We ran r²SCAN on a VMo2CrN4(11-20) slab (P3m1, no. 156) (6.9 Å slab) and found that its electron work function is 4.13 eV.
When a TaMnGe(10-10) slab (P-62m, no. 189) (22.2 Å slab) is calculated with HSE12s (remark: doubtful), the electron work function is 4.28 eV.
When a Pt3Ni5(110) slab (P4/mmm, no. 123) (7.5 Å slab) is calculated with PBEsol, the electron work function is 5.33 eV.
We ran r²SCAN on a PdCu8(100) slab (I4/mmm, no. 139) (7.6 Å slab) and found that its electron work function is 4.39 eV.
When a Pt3Sb2(110) slab (Ibam, no. 72) (11.1 Å slab) is calculated with PBEsol, the electron work function is 4.54 eV.
When a 2D slab of WMo2O8 (P-3m1, no. 164) (1 monolayer) is calculated with r²SCAN+rVV10, the electron work function is 5.86 eV.
When a (001) film of Ba4InO (about 9 Å thick (on the ordered crystal's own axes), with Sr for the outermost Ba) is calculated with HSE06 (remark: doubtful: this k-mesh is coarse for a metal), the electron work function is 2.32 eV.
When the (110) surface of TaWN2 (Cmc21) (4.1 Å film) is calculated with r²SCAN+SOC, the electron work function is 3.47 eV.
When the (100) surface of La4CoBi2 (I4/mmm) (7.4 Å film) is calculated with HSE06, the electron work function is 3.02 eV.
When a Sc2Ni6B(111) slab (Fm-3m, no. 225) (8.6 Å slab) is calculated with HSE06, the electron work function is 4.32 eV.
When the (010) surface of FeCoPt2 (Cm) (5.4 Å film) is calculated with HSE06, the electron work function is 4.67 eV.
When a GeSi3C3Sn(010) slab (Amm2, no. 38) (17.2 Å slab) is calculated with HSE06, the electron work function is 4.97 eV.